1. LaMg₄Cu in P6̄2m, (112̄0) face, terminated by half a layer of Mg over Mg and 2 Mg: r2SCAN work function 3.32 eV
2. half-Heusler ThPtSn, (100) face, terminated by ThSn over Pt: r2SCAN work function 3.17 eV
3. Pt₅AgSi in P4/mmm, (101) face, terminated by half a layer of Pt over Pt and AgSi: r2SCAN work function 5.09 eV
4. Sr₂NiScPO₃ in P4/nmm, (001) face, terminated by O over Sr: r2SCAN work function 2.34 eV
5. Er₂Mg₂Ru in I4/mmm, (101) face, terminated by half a layer of Ru over Mg: r2SCAN work function 3.51 eV
6. LaTe2 in P4/nmm, (111) surface, ending in La over Te: r²SCAN+rVV10 work function 4.19 eV
7. double perovskite Sr₂NiReO₆, (001) face, terminated by half a layer of Sr₂O₂ over NiReO₄: r2SCAN work function 2.42 eV
8. FeRuO₄ in P2₁/c, (111̄) face, terminated by 0.25 O (out of O) over O: r2SCAN work function 6.62 eV